Task: estimate the optB88-vdW//PBE0-D3(BJ) result for the gas-phase reaction Ir2Cl6 → 2 IrCl3 (remark: not checked against measurements; an entropy counts only the lowest spin's states; a ground state's spin is unsure).
Answer: dissociation enthalpy at 298 K 247.4 kJ/mol

Q: What does CCSD(T)//PBE0-D3(BJ) give for the gas-phase reaction [RhCl(CO)2]2 → 2 RhCl(CO)2 (remark: not checked against measurements)?
A: The dissociation enthalpy at 298 K is 261.4 kJ/mol.